clean Si(111)-2×2 with adatoms, band of the antisymmetric deformation of SnH3 bonded to Si (2 modes per cell) at the reacting site after the step SnH4(g) → SnH3* + H* (at an adatom and the nearest rest atom (bare Si and bare Si)), 1.5 nm² cell
functional: DFT (PBEsol)
remark: not checked against measurements; the product may have lower forms
IR intensity per cell from the dynamic dipole normal to the surface: 0.0 km/mol

α-cristobalite SiO2(101) with 4.9 single silanols per nm², band of the bend of OH bonded to Si (mixed with the Si-O stretch of OH bonded to Si; the higher in wavenumber of 2 such; one mode per cell) at the reacting site after the step O-H* + SiH2I2 → O-SiH2I* + HI, 1.6 nm² cell
functional: rev-vdW-DF2
remark: not checked against measurements; the product may have lower forms
IR intensity per cell from the dynamic dipole normal to the surface: 130 km/mol

β-Si3N4(0001) with NH2 and NH coverages of 6.0 and 6.0 nm⁻², band of the antisymmetric Si-N stretch of NH bonded to two Si (mixed with the bend of NH bonded to two Si; one mode per cell) at the reacting site after the step N-H* + MoCl5 → N-MoCl4* + HCl, cell area 1.5 nm²
functional: DFT (PBEsol)
remark: not checked against measurements; the product may have lower forms; less sure, as it couples to atoms that were held
IR intensity per cell from the dynamic dipole normal to the surface: 0.0 km/mol

bare Ru(0001), band of the symmetric B-Cl stretch of Cl bonded to B and Ru (mixed with the motion of the slab's own bonds; skeletal bend at Ru bonded to B, Cl and 9 Ru; one mode per cell) at the reacting site after the step BCl3 → BCl2* + Cl*, 1.0 nm² cell
functional: r2SCAN+rVV10
remark: not checked against measurements; the product may have lower forms
IR intensity per cell from the dynamic dipole normal to the surface: 2.6 km/mol

hydroxylated m-HfO2(-111) (2.3 terminal OH and 2.3 μ-OH per nm²), band of the bend of OH bonded to two Hf (mixed with the Hf-O stretch of OH bonded to two Hf; the 5th highest in wavenumber of 5 such; one mode per cell) at the reacting site after the step (O)2HfCl2* + H2O → (O)2HfCl(OH)* + HCl (earlier: HfCl4 binds at O-H and loses Cl as HCl, then the grafted group loses Cl as HCl to another O-H), cell area 1.3 nm²
functional: DFT (PBEsol)
remark: not checked against measurements; the product may have lower forms
IR intensity per cell from the dynamic dipole normal to the surface: 13 km/mol